| Compound | System | Method | Remark | Core-level Co 2p3/2 binding energy (from the Fermi level, calibrated to one measured line) [eV] |
|---|---|---|---|---|
| clean Co(0001) | surface Co atom (bonded to 9 Co, and to N of the adsorbate; 0.2 Å above the adsorbate-free surface's top heavy atom) beside intact adsorbed N2, surface coverage 1.19 nm⁻² | r²SCAN ΔSCF on r²SCAN+rVV10 geometries | its calibration, in a metal, may not carry over; about the mean of a spin-split line | 778.45 |